Computed values

[r²SCAN] manganese aluminum oxide spinel (Fd-3m), neutral Al on the Mn site (AlMn), 28-atom supercell, elemental reference states: defect formation energy = 0.5 eV
[LDA] pyrite-type silicon diphosphide (Pa-3), neutral Si on the P site (SiP), supercell of 24 atoms, under phosphorus-rich conditions (remark: doubtful: it includes the strain energy of another functional's geometry): defect formation energy = 1.7 eV
[MACE-MPA-0+D3(BJ) (machine-learned potential)] BiSbSeTe2 (R3m), neutral Sb on the Bi site (SbBi), +2.4% biaxial (0001) strain, 35-atom supercell, elemental reference states: defect formation energy = 0.3 eV
[revPBE+D3(BJ)] Ag3Zn (Pm-3m), neutral Zn vacancy, 32-atom cell, Ag-rich (remark: doubtful: it includes the strain energy of another functional's geometry): defect formation energy = 1.4 eV